AgNCO [P21/m], sheet, number of layers: 3 by r2SCAN+D4 => ionization energy 7.56 eV
LaZnSi [I-4m2], neutral La interstitial, 30-atom cell by SOGGA => density of states within about 0.4 eV of the Fermi level 0.464 states/eV per atom
MgScIr2Ga2, (11-20) film, about 9 Å thick, with In for the outermost Ga by TM => computed band gap 0.00 eV
VW8 [I4/mmm], (100) slab, 18.8 Å thick film by r2SCAN+rVV10 => surface energy 4.70 J/m²
MgCoCrS4 [Imma], point defect Al_Cr, sublattice concentration 1/4 by r2SCAN+rVV10 => net spin moment of the cell 9 μB, largest spin moment on one atom 2.843 μB
Cd5HgSeTe5 [P3m1], neutral Cd vacancy (site 4 of 5), 36-atom cell by DFT-LDA => computed gap between filled and empty levels 0.000 eV
GeSiO4 [P21/c], (001) slab, 9.4 Å thick film by HSE06@PBE => ionization energy 8.47 eV
NbCo4Ni [F-43m] by r2SCAN+rVV10 => density of states within about 0.4 eV of the Fermi level 1.068 states/eV per atom, spin polarisation near the Fermi level -59.00 %, largest spin moment on one atom 1.753 μB
V3Mo8 [C2/m], (100) slab, 9.4 Å thick film by HSE06 hybrid DFT => computed band gap 0.00 eV
2H-VSe2 [P63/mmc] by rVV10 => magnetic moment 0.31 μB per atom
Hf6CuZn5 [C2/m], point defect V_Hf^{0} (next to 1 Cu and 7 Zn), 24-atom cell, μ_i = μ_i(pure element) by DFT (PBEsol) => formation energy 1.71 eV
Lu2Te3 [R-3], (11-20) slab, 14.6 Å thick film by optB88-vdW (remark: doubtful: it includes the strain energy of another functional's geometry) => surface energy 0.69 J/m²
Na2LiTeF [P4/mmm] by r2SCAN meta-GGA => volume 18.6 Å³ per atom
In3NSb2 [I-4m2], (100) surface, 6.3 Å film by DFT (PBEsol) => work function 4.43 eV
CaAg2S2 [P-3m1], (11-20) surface, 8.3 Å film by DFT (PBEsol) => computed smallest direct gap 0.969 eV
BeCdSe2 [Pmc21], (010) slab, 13.9 Å thick film by DFT (PBEsol) => ionization energy 5.47 eV
LiMnF4 [P21/c] by HSEsol => largest spin moment on one atom 3.446 μB
SrCaI4 [P2/m], sheet, number of layers: 2 by r2SCAN+D3(BJ) (remark: doubtful) => electron effective mass 0.56 electron masses
Sc2AlNbO7 [Cm] by DFT-LDA => computed band gap 4.16 eV
SnGe3 [Pmm2], (110) slab, H-capped slab of thickness 7.1 Å by HSE06 hybrid DFT => computed band gap 2.02 eV
Ru4Al3B2 [P4/mmm], point defect C_i^{0}, 36-atom cell, μ_i = μ_i(pure element) by N12 (remark: doubtful: it includes the strain energy of another functional's geometry) => formation energy 2.83 eV
Ga2AlB3As6 [Cm], point defect V_B^{0} (site 3 of 3), 48-atom cell, μ_i = μ_i(pure element) by r2SCAN meta-GGA => formation energy 1.82 eV
Mo2RuNi [I4/mmm], (100) slab, 3.8 Å thick film by r2SCAN meta-GGA (remark: doubtful) => density of states within about 0.2 eV of the Fermi level 0.950 states/eV per atom
Ga5AlP5As [P3m1], point defect V_Ga^{0} (site 1 of 5), 48-atom cell, μ_i = μ_i(pure element) by DFT (PBEsol) (remark: doubtful) => formation energy 4.09 eV
Mg7NiO8 [P4/mmm] by r2SCAN+rVV10 => largest spin moment on one atom 1.689 μB
Ba2SrIn2As4 [P-1], point defect Sb_As (3-fold site), sublattice concentration 1/16 by optPBE-vdW => computed widest gap near the Fermi level 0.218 eV, computed gap between filled and empty levels 0.218 eV
NbV2Ga2 [P4/mbm], point defect Nb_V^{0}, 30-atom simulation cell by HSE06 hybrid DFT => density of states within about 0.4 eV of the Fermi level 0.391 states/eV per atom
ScNb2B6 [P6/mmm] by DFT (PBEsol) (remark: without LO-TO splitting) => highest zone-center phonon 832 cm⁻¹
Ta4Nb2VC7 [R3m], point defect Si_C (site 6 of 7), Si doping level: 4.76% by r2SCAN+SOC => density of states within about 0.4 eV of the Fermi level 0.360 states/eV per atom
CrTiZrN3 [I4mm], (110) slab, 8.7 Å thick film by DFT (PBEsol) => work function 2.99 eV
YScGa [P4/nmm], (100) surface, 12.7 Å film by HSEsol => work function 2.94 eV
CrNi3Te4 [P-43m], neutral B interstitial, 32-atom cell, from the pure elements by BEEF-vdW (remark: doubtful: it includes the strain energy of another functional's geometry) => formation energy 1.04 eV